Computed values

YHf2Co2 (I4/mmm) / r²SCAN / mean Bader basin volume (Y) 16.5 Å³ / mean Bader basin volume (Hf) 17.0 Å³ / mean Bader basin volume (Co) 22.4 Å³
Zr2Pd2Zn (P4/mbm) / r²SCAN / mean Bader basin volume (Zr) 14.5 Å³ / mean Bader basin volume (Pd) 22.1 Å³ / mean Bader basin volume (Zn) 19.0 Å³
CsRu(SO4)2 (C2/m) / r²SCAN / mean Bader basin volume (Cs) 36.0 Å³ / mean Bader basin volume (Ru) 12.0 Å³ / mean Bader basin volume (S) 3.6 Å³ / mean Bader basin volume (O) 15.0 Å³
Ba2ScBi2 (Ibam) / r2SCAN+rVV10 / mean Bader basin volume (Ba) 32.9 Å³ / mean Bader basin volume (Sc) 15.1 Å³ / mean Bader basin volume (Bi) 59.2 Å³
Y5Ir2In4 (Pbam) / r²SCAN / mean Bader basin volume (Y) 16.7 Å³ / mean Bader basin volume (Ir) 28.6 Å³ / mean Bader basin volume (In) 31.2 Å³
YMg2Au8 (C2/m) / r²SCAN / mean Bader basin volume (Y) 13.4 Å³ / mean Bader basin volume (Mg) 5.6 Å³ / mean Bader basin volume (Au) 22.0 Å³
KMn5Cl12 (P21/m) / r2SCAN+U+rVV10 / mean Bader basin volume (K) 19.2 Å³ / mean Bader basin volume (Mn) 11.1 Å³ / mean Bader basin volume (Cl) 29.5 Å³
ScNiAu2 (I-4m2) / r²SCAN / mean Bader basin volume (Sc) 9.8 Å³ / mean Bader basin volume (Ni) 13.5 Å³ / mean Bader basin volume (Au) 20.3 Å³